DFT results

We ran r2SCAN meta-GGA on an In atom (neighbours O at 2.06, 2.19, 2.27 and 2.30 Å; nearest metal In at 3.19 Å; 2.27 Å from the defect) with the most spin in its sphere at an O vacancy (charge +1; the missing O was bonded to 1 In, 1 Ga and 1 Zn; nearest metals In at 2.3 Å, Zn at 2.3 Å, Ga at 2.6 Å, Zn at 3.2 Å and Zn at 3.4 Å) in low-density non-crystalline InGaZnO4 (mass density 5.53 g/cm³) (remark: not checked against measurements; a learned potential made the glass; it may ionize in a larger cell; this method's Ga and In couplings were 30 to 70% too small in two measured radicals; the isotropic part lacks core polarization) and found that its isotropic hyperfine parameter a for In-115 is 5183 MHz, its principal ¹¹⁵In hyperfine coupling constant of least magnitude is 5103 MHz, its principal hyperfine parameter Aii of ¹¹⁵In (second largest in magnitude) is 5112 MHz and its principal ¹¹⁵In hyperfine coupling constant of greatest magnitude is 5334 MHz.

When an In atom (neighbours O at 2.08, 2.14, 2.19, 2.21 and 2.35 Å; nearest metal Ga at 2.98 Å; 2.35 Å from the defect) at an O vacancy (charge +1; the missing O was bonded to 1 In, 2 Ga and 1 Zn; nearest metals Ga at 1.9 Å, Zn at 2.0 Å, In at 2.3 Å, Ga at 2.5 Å and Ga at 3.1 Å) in a-InGaZnO (In:Ga:Zn = 1:2:1) is calculated with LAK on r2SCAN geometries (remark: not checked against measurements; a learned potential made the glass; the isotropic part lacks core polarization; this form is never the stable one in HSE06), the isotropic hyperfine parameter a for In-115 is 374 MHz, the principal ¹¹⁵In hyperfine coupling constant of least magnitude is 357 MHz, the principal hyperfine parameter Aii of ¹¹⁵In (second largest in magnitude) is 358 MHz and the principal ¹¹⁵In hyperfine coupling constant of greatest magnitude is 406 MHz.

When an In atom (neighbours O at 2.12, 2.12, 2.18, 2.19 and 2.23 Å; nearest metal Ga at 3.30 Å; 5.07 Å from the defect) at an O vacancy (charge +1; the missing O was bonded to 4 In; nearest metals In at 2.0 Å, In at 2.2 Å, In at 2.3 Å, In at 3.0 Å and Ga at 3.2 Å) in indium gallium oxide (amorphous, 3 In per 1 Ga) is calculated with r2SCAN meta-GGA (remark: not checked against measurements; a learned potential made the glass; it may ionize in a larger cell; this method's Ga and In couplings were 30 to 70% too small in two measured radicals; the isotropic part lacks core polarization; this form is never the stable one in HSE06), the isotropic hyperfine parameter a for In-115 is 162 MHz, the principal ¹¹⁵In hyperfine coupling constant of least magnitude is 161 MHz, the principal hyperfine parameter Aii of ¹¹⁵In (second largest in magnitude) is 161 MHz and the principal ¹¹⁵In hyperfine coupling constant of greatest magnitude is 163 MHz.

We ran LAK on r2SCAN geometries on an In atom (neighbours O at 2.06, 2.07, 2.08, 2.13 and 2.50 Å; nearest metal Ga at 3.11 Å; 2.34 Å from the defect) at an O vacancy (charge +1; the missing O was bonded to 3 In and 1 Zn; nearest metals In at 2.0 Å, Zn at 2.1 Å, In at 2.3 Å, In at 2.3 Å and In at 3.7 Å) in a-InGaZnO (In:Ga:Zn = 2:1:1) (remark: not checked against measurements; a learned potential made the glass; it may ionize in a larger cell; the isotropic part lacks core polarization; this form is never the stable one in HSE06) and found that its isotropic hyperfine parameter a for In-115 is 245 MHz, its principal ¹¹⁵In hyperfine coupling constant of least magnitude is 234 MHz, its principal hyperfine parameter Aii of ¹¹⁵In (second largest in magnitude) is 236 MHz and its principal ¹¹⁵In hyperfine coupling constant of greatest magnitude is 265 MHz.

When an In atom (neighbours O at 2.13, 2.15, 2.16, 2.23, 2.30 and 2.35 Å; nearest metal Zn at 3.01 Å; 4.98 Å from the defect) at an O vacancy (charge +1; the missing O was bonded to 2 In and 2 Zn; nearest metals In at 1.7 Å, In at 2.1 Å, Zn at 2.4 Å, Zn at 2.7 Å and Zn at 2.9 Å) in a-InGaZnO (In:Ga:Zn = 5:1:6) is calculated with r2SCAN meta-GGA (remark: not checked against measurements; a learned potential made the glass; it may ionize in a larger cell; this method's Ga and In couplings were 30 to 70% too small in two measured radicals; the isotropic part lacks core polarization; this form is never the stable one in HSE06), the isotropic hyperfine parameter a for In-115 is 71.1 MHz, the principal ¹¹⁵In hyperfine coupling constant of least magnitude is 69.1 MHz, the principal hyperfine parameter Aii of ¹¹⁵In (second largest in magnitude) is 69.3 MHz and the principal ¹¹⁵In hyperfine coupling constant of greatest magnitude is 74.9 MHz.